With HSE06, we obtain for a neutral Ti vacancy in Ti2PtPd (space group Cmmm) (32-atom cell, from the pure elements) (remark: doubtful: it includes the strain energy of another functional's geometry) a formation enthalpy of 1.66 eV. With HISS+SOC, we obtain for the (110) face of tetragonal CaIr2Sn2 (space group P4/nmm, no. 129) (6.5 Å slab) an E_vac − EF of 3.89 eV. Calculations on a neutral Zr vacancy in Ba2ZrPdO6 (space group Fm-3m) (40-atom cell, from the pure elements) with PBEsol yield a formation enthalpy of 13.71 eV. With r²SCAN+SOC, we obtain for the (101) surface of Ti3GaN (space group P4/mbm) (13.5 Å film) a density of states within about 0.2 eV of the Fermi energy of 0.826 states/eV per atom.